{"compound": "trigonal Ga3Al3N4As2", "space_group": "#156", "method": "DFT-LDA", "mean density of states in a window of roughly ±0.4 eV centred on EF [states/eV per atom]": 0.128}
{"compound": "Nb7Co6", "space_group": "R-3m", "method": "DFT-LDA", "mean density of states in a window of roughly ±0.4 eV centred on EF [states/eV per atom]": 1.101}